Simulation summary

B2P3 in Pm, no. 6 was studied in DFT-HSE06, where its calculated minimum direct band gap equals 1.86 eV.
Within DFT-r2SCAN, Ni2CoTeO6 in R-3, no. 148 is found to have a calculated minimum direct band gap of 1.26 eV.